Computed values

Task: estimate the r²SCAN+rVV10 result for a 2D form of Ge<sub>3</sub>Bi<sub>3</sub>Sb<sub>2</sub>AsSe<sub>12</sub> (remark: doubtful: it includes the strain energy of another functional's geometry).
Answer: E<sub>mix</sub> (reference: GeBiSbSe<sub>4</sub> and GeBiAsSe<sub>4</sub> sheets of the same type) -4.032 meV atom⁻¹